Computed values

crystal  system  functional  remark  result
tetragonal (P4mm) PbZr$_{0.5}$Ti$_{0.5}$O$_3$(001) sandwiched between short-circuited Al(001) electrodes  16 cation planes thick, ending in (Zr,Ti)O2 below and PbO above, ordered alloy, fcc Al strained to fit the film, abrupt single-domain model, polarized toward the top interface  TASK on r2SCAN+rVV10 geometries  the same calculation in HSE06 missed its lab check; an electrode reconstructed; carriers spilled into the film in r2SCAN+rVV10, so barriers and fields reflect a pinned band edge, not the interface  electron barrier (interface that the polarization points away from) -0.23 eV; electron barrier (interface that the polarization points toward) 1.03 eV; hole barrier (interface that the polarization points away from) 3.63 eV; hole barrier (interface that the polarization points toward) 2.36 eV
rocksalt MgO with 2 substitutional Sc_Mg and 1 V_Mg per 16 f.u.  most favourable arrangement found, vanishing stress tensor, Fmm2  r2SCAN+rVV10  not checked against measurements  effective coordination number of Sc 5.9; largest displacement of Sc from its ideal site 0.12 Å; largest displacement of O from its ideal site 0.12 Å
amorphous oxide with a metal composition of In:Ga:Zn = 1:3:6  O atom (bonded to 1 In, 1 Ga and 2 Zn; 3.92 Å from the defect) at interstitial H (charge +1; as a hydroxyl; nearest metals Zn at 2.3 Å, Zn at 2.4 Å, Zn at 2.5 Å, Zn at 2.6 Å and In at 2.8 Å)  HSE06 on r2SCAN geometries  such values missed their lab check; a learned potential made the glass; includes a lasting rearrangement of the glass  quadrupole coupling C_Q of ¹⁷O -2.54 MHz
the reaction Al(CH3)* → Al* + CH3* on Al/Ni-terminated NiAl(110) precovered with 5.3 Al(CH3) per nm²  0.94 nm² cell  r2SCAN+rVV10//rev-vdW-DF2  the same calculation in rev-vdW-DF2 missed its lab check on clean surfaces' barriers  activation barrier from the adsorbed reactant 2.13 eV; reverse activation barrier from the separately adsorbed products 0.53 eV; energy of the transition state less that on the clean surface, both relative to the gas 0.43 eV